First-principles data

Task: estimate the LAK on r2SCAN geometries result for a Ga atom (bonded to 6 O; 3.31 Å from the defect) at an O vacancy holding one H (charge -1; as H on metal; the missing O was bonded to 3 Ga; nearest metals Ga at 1.1 Å, Ga at 1.6 Å, Ga at 2.5 Å, Ga at 3.1 Å and Ga at 3.4 Å) in Ga$_{2}$O$_{3}$ (amorphous) (remark: such values missed their lab check; a learned potential made the glass; metals trap two of the electrons, and in HSE06 such forms are almost never as stable as charge +1).
Answer: nuclear quadrupole coupling constant C_Q of ⁷¹Ga 8.5 MHz

Q: What does LAK on r2SCAN geometries give for a Ga atom (neighbours O at 1.80, 1.84 and 1.91 Å; H at 1.59 Å; nearest metal Ga at 3.02 Å; 1.59 Å from the defect) at an O vacancy holding one H (charge -1; as H on metal; the missing O was bonded to 2 Ga and 2 Zn; nearest metals Zn at 1.3 Å, Zn at 1.6 Å, Ga at 2.3 Å, In at 2.8 Å and Ga at 3.2 Å) in InGaZnO$_{4}$ quenched into the amorphous state at 3 K ps⁻¹ (remark: such values missed their lab check; a learned potential made the glass; it may ionize in a larger cell; metals trap two of the electrons, and in HSE06 such forms are almost never as stable as charge +1)?
A: The nuclear quadrupole coupling constant C_Q of ⁷¹Ga is 20.4 MHz and the η$_{Q}$ is 0.47.

Task: estimate the HSE06 on r2SCAN geometries result for a Ga atom (bonded to 4 O; 3.55 Å from the defect) at interstitial H (charge -1; as a hydroxyl; nearest metals Zn at 2.6 Å, In at 2.7 Å, In at 2.8 Å, In at 3.0 Å and Ga at 3.2 Å) in amorphous oxide with a metal composition of In:Ga:Zn = 2:2:1 (remark: such values missed their lab check; a learned potential made the glass; metals trap two of the electrons, and in HSE06 such forms are almost never as stable as charge +1; includes a lasting rearrangement of the glass).
Answer: nuclear quadrupole coupling constant C_Q of ⁷¹Ga 18.2 MHz

Q: What does HSE06 on r2SCAN geometries give for a Ga atom (bonded to 4 O; 3.27 Å from the defect) at an O vacancy (charge +2; the missing O was bonded to 1 In, 1 Ga and 1 Zn; nearest metals Zn at 2.4 Å, In at 2.9 Å, Ga at 3.2 Å, Ga at 3.3 Å and Ga at 3.4 Å) in amorphous oxide with a metal composition of In:Ga:Zn = 1:3:2 (remark: such values missed their lab check; a learned potential made the glass)?
A: The nuclear quadrupole coupling constant C_Q of ⁷¹Ga is 24.1 MHz.

Task: estimate the r2SCAN meta-GGA result for a Ga atom (bonded to 4 O at 1.82 to 1.85 Å) in amorphous oxide with a metal composition of In:Ga:Zn = 1:2:1 (pristine structure from quench run 3) (remark: such values missed their lab check; a learned potential made the glass).
Answer: nuclear quadrupole coupling constant C_Q of ⁷¹Ga -12.1 MHz and η$_{Q}$ 0.72

Task: estimate the r2SCAN meta-GGA result for a Ga atom (bonded to 4 O; 4.00 Å from the defect) at an O vacancy holding one H (charge -1; as H on metal; the missing O was bonded to 1 In and 2 Ga; nearest metals Ga at 1.9 Å, Ga at 2.0 Å, In at 2.2 Å, In at 3.1 Å and Ga at 3.2 Å) in amorphous In-Ga-O with In:Ga = 1:1 (remark: such values missed their lab check; a learned potential made the glass; it may ionize in a larger cell; metals trap two of the electrons, and in HSE06 such forms are almost never as stable as charge +1).
Answer: nuclear quadrupole coupling constant C_Q of ⁷¹Ga 28.8 MHz and η$_{Q}$ 0.89

Task: estimate the HSE06 on r2SCAN geometries result for a Ga atom (neighbours O at 1.85, 1.87, 1.89 and 2.08 Å; H at 1.76 Å; nearest metal In at 3.12 Å; 1.76 Å from the defect) at interstitial H (charge -1; as H on metal; nearest metals Ga at 1.8 Å, In at 2.1 Å, Zn at 2.6 Å, Zn at 2.7 Å and In at 3.0 Å) in amorphous oxide with a metal composition of In:Ga:Zn = 2:1:1 (remark: such values missed their lab check; a learned potential made the glass; usually not the lowest form at this charge).
Answer: nuclear quadrupole coupling constant C_Q of ⁷¹Ga -12.5 MHz and η$_{Q}$ 0.69

Task: estimate the HSE06 on r2SCAN geometries result for a Ga atom (bonded to 4 O; 3.81 Å from the defect) at an O vacancy (charge 0; the missing O was bonded to 1 In, 1 Ga and 2 Zn; nearest metals Ga at 1.6 Å, Zn at 1.7 Å, In at 2.4 Å, Zn at 2.6 Å and Zn at 3.3 Å) in amorphous oxide with a metal composition of In:Ga:Zn = 1:1:4 (remark: such values missed their lab check; a learned potential made the glass).
Answer: nuclear quadrupole coupling constant C_Q of ⁷¹Ga 10.1 MHz